- La7CoBr12 (R-3): r2SCAN+rVV10 occupation n_4p per Br atom 5.3, DOS-weighted average of E − E_VBM over occupied Br 4p states -4.98 eV
- Re3Te8Cl3 (P21212): r2SCAN+rVV10 atomic volume 29.8 A^3/atom